Computed values

L12 Ni3Fe (Pm-3m) (+4.5% biaxial strain parallel to (111)) was studied in r2SCAN meta-GGA, where its total magnetic moment per atom equals 1.34 μ_B/atom. Measurements on unstrained Fe0.25Ni0.75 (Pm-3m) find a saturation moment per atom of 1.22 μB (single crystal, 300 K, atomically ordered, volume magnetization).
TaRuCoGa (F-43m) (+1% biaxial strain parallel to (111)) was studied in DFT (PBEsol), where its total magnetic moment per atom equals 0.24 μ_B/atom.
UPdZn4 (F-43m) was studied in DFT (PBEsol), where its total magnetic moment per atom equals 0.50 μ_B/atom.
Within HSE06 hybrid DFT, U2AsN2 (P-3m1) is found to have a total magnetic moment per atom of 0.60 μ_B/atom.
MoGeO4 (I41md) was studied in HSE06 hybrid DFT, where its total magnetic moment per atom equals 0.33 μ_B/atom.
VMnIrNi (Pmmm) was studied in DFT (PBEsol) (remark: doubtful), where its total magnetic moment per atom equals 0.32 μ_B/atom.
Ni4Co2AuIn3 (Pm) was studied in DFT-LDA, where its total magnetic moment per atom equals 0.35 μ_B/atom.
orthorhombic YCrO3 (uniaxial ε_[100] = +1.6%, ε_⊥ = 0) was studied in DFT (PBEsol) (remark: not the ground state), where its total magnetic moment per atom equals 0.60 μ_B/atom.
Within DFT-LDA, FeRh4AuGa2 (P4/mmm) (+1.5% biaxial strain parallel to (001)) is found to have a total magnetic moment per atom of 0.52 μ_B/atom.
MnFe6Ge6 (P6/mmm) was studied in N12, where its total magnetic moment per atom equals 1.03 μ_B/atom.
Within mBJ, Pb3HfTiMnO9 (P3m1) is found to have a total magnetic moment per atom of 0.20 μ_B/atom.
CrFe3PtNi (Pmm2) (external pressure of 2.5 GPa) was studied in r2SCAN meta-GGA (remark: doubtful), where its total magnetic moment per atom equals 1.01 μ_B/atom.
Pt4CoRuCu8 (P2/m) was studied in r2SCAN meta-GGA, where its total magnetic moment per atom equals 0.18 μ_B/atom.
Ti2FeIrCo2Al2 (P-4m2) was studied in MS-B86bl, where its total magnetic moment per atom equals 0.12 μ_B/atom.
Within r2SCAN meta-GGA, RuNiSi (P4/nmm) (at the lattice parameters of PtNiSi) is found to have a total magnetic moment per atom of 0.55 μ_B/atom.
Within DFT (PBEsol), ScTi2CrO6 (R3) (remark: doubtful) is found to have a total magnetic moment per atom of 0.10 μ_B/atom.
MnIn12 (Im-3) (external pressure of 2 GPa) was studied in vdW-DF-cx, where its total magnetic moment per atom equals 0.26 μ_B/atom.
Within vdW-DF-cx, FePd (Pm-3m) (remark: not the ground state) is found to have a total magnetic moment per atom of 1.68 μ_B/atom. Experiment gives FePd (disordered fcc, Fm-3m) a saturation moment per atom of 1.5 μB (298 K, atomically disordered).
Within HSE06 hybrid DFT, Fe2BiSbO8 (Immm) is found to have a total magnetic moment per atom of 0.00 μ_B/atom.
Within DFT (PBEsol), Co3Pt4Cu (P4/mmm) is found to have a total magnetic moment per atom of 0.88 μ_B/atom.
Within DFT (PBEsol), CoCu3Al3 (R3m) is found to have a total magnetic moment per atom of 0.10 μ_B/atom.
Cr3Mg4Al4 (Cm) (at the lattice parameters of Cr3Al4In4) was studied in DFT (PBEsol), where its total magnetic moment per atom equals 0.82 μ_B/atom.
Within r2SCAN meta-GGA, CePt2Zn3 (P6/mmm) is found to have a total magnetic moment per atom of 0.18 μ_B/atom.
NiPS3 (C2/m) was studied in HSE06 hybrid DFT, where its total magnetic moment per atom equals 0.00 μ_B/atom.
Within PBEsol+SOC, NbMo2Se4Te2 (P-6m2) is found to have a total magnetic moment per atom of 0.07 μ_B/atom.
Within MN15-L, MoPt3 (Pm-3m) is found to have a total magnetic moment per atom of 0.54 μ_B/atom.
Within BEEF-vdW, Ca2CoCuO4 (Immm) (ordered, space group Immm, 100% unlike pairs) is found to have a total magnetic moment per atom of 0.37 μ_B/atom.
FePt2Pd6 (C2/m) (strained +4.5% in shear between [001] and [010]) was studied in AM05, where its total magnetic moment per atom equals 0.55 μ_B/atom.
Within DFT (PBEsol), Cr2Fe5Pd3 (P2/m) (strained +1.12% in shear between [001] and [010]) (remark: doubtful) is found to have a total magnetic moment per atom of 0.87 μ_B/atom.
Within DFT (PBEsol), CrCu5 (C2/m) is found to have a total magnetic moment per atom of 0.00 μ_B/atom.
V4IrNi3 (R-3m) (external pressure of 3 GPa) was studied in DFT (PBEsol), where its total magnetic moment per atom equals 0.14 μ_B/atom.
Mn5B2 (C2/c) (ε_[010] = +1%, uniaxial) was studied in HSE06 hybrid DFT (remark: doubtful: the result may owe much to the strain of another method's geometry), where its total magnetic moment per atom equals 2.11 μ_B/atom.